DFT results

gaseous IrCp(OH2), name: aqua(cyclopentadienyl)iridium by ωB97X-D3(BJ) (remark: a ground state's spin is unsure) => shortest centre–ligand Ir–C bond distance 2.143 Å, longest center-to-ligand Ir–C distance 2.320 Å, Ir–O interatomic distance 2.191 Å, Cp(centroid)–Ir–O angle 146 degrees
gaseous IrCp(CO)(OH2)⁻, doublet, in loosely held pieces, anion of: aqua(carbonyl)(cyclopentadienyl)iridium by ωB97X-D3(BJ) => Ir-C distance (min.) 1.801 Å
gaseous IrCp(CO)(py)⁺, doublet, cation of: carbonyl(cyclopentadienyl)(pyridine)iridium by ωB97X-D3(BJ) => shortest centre–ligand Ir–C bond distance 1.896 Å, longest center-to-ligand Ir–C distance 2.246 Å, Ir–N interatomic distance 2.092 Å, ∠C–Ir–Cp 131 degrees, angle C-Ir-N 95 degrees, Cp(centroid)–Ir–N angle 134 degrees
gaseous IrCp(CO)(PH3), name: carbonyl(cyclopentadienyl)(phosphine)iridium by ωB97X-D3(BJ) => shortest centre–ligand Ir–C bond distance 1.838 Å, longest center-to-ligand Ir–C distance 2.298 Å, Ir–P interatomic distance 2.204 Å, ∠C–Ir–Cp 139 degrees, angle C-Ir-P 87 degrees, Cp(centroid)–Ir–P angle 134 degrees
gaseous Ir(MeCp)(chd), name: (1,3-cyclohexadiene)(methylcyclopentadienyl)iridium by ωB97X-D3(BJ) => shortest centre–ligand Ir–C bond distance 2.108 Å, longest center-to-ligand Ir–C distance 2.264 Å, MeCp-Ir-chd angle 175 degrees
gaseous IrCp(CO)(N2)⁺, doublet, cation of: carbonyl(cyclopentadienyl)(dinitrogen)iridium by ωB97X-D3(BJ) => shortest centre–ligand Ir–C bond distance 1.927 Å, longest center-to-ligand Ir–C distance 2.237 Å, center–ligand internuclear distance R(Ir–N) 2.039 Å, ∠C–Ir–Cp 131 degrees, angle C-Ir-N 95 degrees, Cp(centroid)–Ir–N angle 133 degrees
gaseous Ir(EtCp)(chd), chd: 1,3-cyclohexadiene by PBE0-D3(BJ) => shortest Ir–C bond distance between the central atom and a ligand 2.104 Å, longest iridium-carbon distance from centre to ligand 2.247 Å, q_IAO of the central Ir 0.76 e, net Bader charge on the Ir center 0.54 e
gaseous IrCp(CO)(NH3), name: ammine(carbonyl)(cyclopentadienyl)iridium by ωB97X-D3(BJ) => shortest centre–ligand Ir–C bond distance 1.822 Å, longest center-to-ligand Ir–C distance 2.311 Å, Ir–N interatomic distance 2.141 Å, ∠C–Ir–Cp 139 degrees, angle C-Ir-N 89 degrees, Cp(centroid)–Ir–N angle 131 degrees